We ran r2SCAN ΔSCF on r2SCAN+rVV10 geometries on a surface O atom (bonded to Si, and to In of the adsorbate; 1.6 Å below the adsorbate-free surface's top heavy atom) beside the adsorbed product of the step O-H* + (O)2InMe* → (O)3In* + CH4 (earlier: InMe3 binds at O-H and loses Me as CH4, then the grafted group loses Me as CH4 to another O-H) on a-SiO₂ (4.1 OH/nm²) (adsorbed at a surface density of 0.69 × 10¹⁴ per cm²) (remark: its lab check passed, but had no case like this; one small patch, and a learned potential made the glass; the surface is metastable, as it has a lower form; the product may have lower forms) and found that its core-level O 1s binding energy (from the vacuum level of the adsorbate-free surface, calibrated to one measured line) is 536.72 eV, its core-level O 1s binding-energy shift (relative to the substrate's own line) is -1.48 eV, its initial-state part of the O 1s shift (relative to the substrate's own line) is -0.95 eV and its final-state (screening) part of the O 1s shift (relative to the substrate's own line) is -0.53 eV.